crystal & space group & system & method & result \\
\hline
Ni3CoFe2 & P2/m & using the Fe2CoPt3 cell parameters & DFT-r2SCAN & average nearest-neighbour interatomic distance 2.670 Å; mean bond length between the Ni site and its 12 nearest neighbours 2.690 Å \\
Y3Ag2Al & P4/mmm & - & rev-vdW-DF2 & formation energy -0.40 eV per atom \\